compound	symmetry	system	theory	remark	result
YScNi2	Amm2	-	r2SCAN meta-GGA	-	volumetric mass density 5.72 g/cm3; energy relative to competing phases 38 meV per atom; E_coh 4.75 eV per atom; DOS(E_F) 0.74 per eV per atom
Ca4Bi2O9 (calcium bismuth oxide)	No. 165	(10-14) slab	r2SCAN meta-GGA	-	surface energy per unit area 1.03 J m⁻²
Cs2Cu2ThS4 (cesium copper thorium sulfide)	No. 55	-	HSE06 hybrid DFT	-	heat of formation -1.34 eV per atom
Nd3AsSe3	No. 198	-	a search for surface states (r²SCAN+rVV10)	may differ on a face or cut of like energy; 4f levels left out	theoretical intrusion of empty surface bands into the bulk gap 0.00 eV; theoretical extent of occupied surface states into the band gap 0.00 eV; theoretical portion of the bandgap spanned by surface states 0.00 eV
GaIrNiLaGe(100)	No. 129	-	r2SCAN meta-GGA	-	r²SCAN adsorption energy E_ads of molecularly adsorbed CH4 -0.19 eV
Hf-Pt compound HfPt2	No. 225	-	r2SCAN meta-GGA	-	average volume per atom 19.9 A^3/atom
ordered In0.25Al0.75P	No. 215	-	r2SCAN meta-GGA	-	heat of formation -0.64 eV per atom
Ba24NaN8F23(20-1)	No. 8	-	r2SCAN meta-GGA	-	surface energy per unit area 0.23 J m⁻²
Bi2MgO4	P42/mbc	-	r2SCAN meta-GGA	-	heat of formation -1.76 eV per atom
Sn3TlHf35GeC28Sb10	No. 143	-	r2SCAN meta-GGA	-	net magnetization 0.00 μB per atom
Ti3TaO2 (titanium tantalum oxide)	No. 63	(010) slab	r2SCAN meta-GGA	-	E_vac − E_F 3.54 eV
orthorhombic zinc tin nitride	No. 33	-	DFT (PBEsol)	-	average volume per atom 13.4 A^3/atom